First-principles data

formula	symmetry	case	method	remark	result
wz-AlN:Ca,Ta with 8.33% Ca and 4.17% Ta as percentages of all cation sites	-	cell and ions relaxed to zero stress, one Al42Ca4Ta2N48 SQS cell, single ferroelectric domain	r2SCAN meta-GGA	not checked against measurements	piezoelectric constant e33 1.63 C/m²; piezoelectric constant e31 -0.56 C/m²; piezoelectric constant e15 -0.32 C/m²; effective thin-film piezoelectric coefficient e31,f -1.18 C/m²
gaseous Cu(O2CH)2	-	name: bis(formato)copper	ωB97X-D3(BJ)	-	zero-point energy E_ZP 1.313 eV
amorphous In-Ga-Zn oxide (In:Ga:Zn = 5:1:6)	-	O atom (bonded to 2 In and 2 Zn; 3.40 Å from the defect) at interstitial H (charge +1; as a hydroxyl; nearest metals Zn at 2.5 Å, In at 2.5 Å, Ga at 2.6 Å, Zn at 2.7 Å and Zn at 3.0 Å)	LAK on r²SCAN geometries	such values missed their lab check; a learned potential made the glass; includes a lasting rearrangement of the glass	electric quadrupole coupling constant C_Q of the O-17 nucleus -1.45 MHz
IrO2	P42/mnm	-	r²SCAN with spin–orbit coupling	not checked against measurements	ρ₀λ product along a (constant mean free path approximation) 13.2 ×10⁻¹⁶ Ω m²; ρλ along the c axis at constant λ 17.9 ×10⁻¹⁶ Ω m²; orientation-averaged ρ₀λ figure of merit in the constant-mean-free-path approximation 14.5 ×10⁻¹⁶ Ω m²
bare Ge(100), with buckled dimers (p(2×2))	-	Si atom (in C3H9Si; bonded to 3 C, and to Ge of the surface) of the adsorbed product of the step SiMe3(NMe2) → SiMe3* + NMe2*, coverage 0.78 per nm²	r²SCAN+rVV10	the product may have lower forms	interatomic distance between bonded Si and C atoms 1.87 angstrom; interatomic distance of the Si-Ge bond (adsorbate to substrate) 2.39 angstrom; height above the topmost non-hydrogen atom of the adsorbate-free surface 1.8 angstrom
dissociation of adsorbed SiI3OH into adsorbed SiI3 and OH on the Si-terminated (112) surface of tetragonal MoSi2	-	-	harmonic transition-state theory on RPBE//rev-vdW-DF2	only an estimate, as no saddle converged; further bonds break past the saddle	base-10 logarithm of the per-site reverse rate constant in s⁻¹ at 300 °C and unit coverages 1.1; log10 of the fraction of gas-phase collisions with the surface that lead to reaction at 300 °C -7.8
In-Ga-Zn oxide (amorphous, 3:1:1 metal atomic ratio)	-	In atom (bonded to 6 O; 2.49 Å from the defect) at interstitial H (charge -1; as a hydroxyl; nearest metals In at 2.5 Å, Zn at 2.7 Å, In at 2.7 Å, In at 2.8 Å and In at 3.1 Å)	r2SCAN meta-GGA	such values missed their lab check, which had only other elements; a learned potential made the glass; it may ionize in a larger cell; metals trap two of the electrons, and in HSE06 such forms are almost never as stable as charge +1; includes a lasting rearrangement of the glass	quadrupole coupling constant C_Q of ¹¹⁵In -139 MHz; asymmetry parameter η of the electric field gradient tensor 0.59
single Co adatom on the Ru(0001) surface whose outermost layer is one-quarter Sn	-	-	DFT (PBEsol)	not checked against measurements; the added element's arrangement is assumed	adatom migration barrier for hopping in the most favourable direction 0.861 eV
OH-terminated a-SiO2 (rearranged) after substitution of F for 0.7 OH per nm²	-	1.45 nm² slab cell	r²SCAN+rVV10	one patch of a glass that a learned potential made	mean net atomic charge (Bader) before modification, surface Si that gains 1 added F neighbours 3.35 e; mean QTAIM (Bader) atomic charge of surface Si in the modified surface, 1 added F attached 3.37 e; initial mean bond distance to back-bonded O neighbors, intact bonds, for surface Si that takes up 1 added F 1.634 angstrom; mean bond distance from surface Si carrying 1 added F to its back-bonded O neighbours, intact bonds, after modification 1.624 angstrom
the 180° domain wall on (10-10) in wurtzite Al0.500Sc0.250Y0.250N	-	the zigzag inversion boundary IDB*, one random arrangement of 216 sites	PBEsol on r²SCAN+rVV10 geometries	not checked against measurements	domain-wall energy 140 mJ/m²; mean E_b for domain wall motion by one step, wall kept flat 201 mJ/m²
aqueous oxidation of the Ge-Ge bond of GeH2(GeH3)-GeH3 (a cluster model of germanium) by H2O2 with F⁻	-	1 mol dm⁻³ preassociated etchant, 3 further water molecules treated explicitly, oxidation in one elementary step	ωB97M-V/C-PCM//B3LYP-D4	this method missed its lab check; the change with temperature is unreliable; probably too high, as this functional overestimates saddles with a long O-O bond; ωB97M-V's barriers for Ge and SiGe are far above those from measured etch rates	base-10 logarithm of the per-bond Eyring rate in s⁻¹ at 80 °C and a pre-associated etchant concentration of 1 mol L⁻¹ -15.5
amorphous InGaZnO4	-	In atom (neighbours O at 2.12, 2.15, 2.17, 2.17 and 2.31 Å; nearest metal Zn at 3.09 Å; 4.99 Å from the defect) at an O vacancy (charge +1; the missing O was bonded to 2 In and 1 Ga; nearest metals Ga at 1.9 Å, In at 2.1 Å, In at 3.0 Å, Ga at 3.7 Å and Ga at 3.7 Å)	LAK on r²SCAN geometries	not checked against measurements; a learned potential made the glass; it may ionize in a larger cell; the isotropic part lacks core polarization; this form is never the stable one in HSE06	¹¹⁵In Fermi contact hyperfine coupling 181 MHz; A_min(¹¹⁵In) (hyperfine principal value of smallest magnitude) 178 MHz; ¹¹⁵In A-tensor principal value (middle by absolute value) 178 MHz; ¹¹⁵In hyperfine interaction along the principal axis of strongest coupling 185 MHz